r²SCAN+rVV10 predicts that Bi<sub>2</sub>ScSbS<sub>3</sub>Te<sub>3</sub> [Cm] has a hole mass (harmonic mean over directions) of 0.229 m_e.
PBEsol gives SnSiO<sub>4</sub> [P2<sub>1</sub>] (remark: doubtful) a hole mass (harmonic mean over directions) of 4.747 m_e.
LDA predicts that cubic boron monoarsenide [F-43m] has a hole mass (harmonic mean over directions) of 0.239 m_e.
PBE+D3(BJ) predicts that a free-standing 2D crystal of 4H-stannic sulfide (3 ML) has a hole mass (harmonic mean over directions) of 1.822 m_e.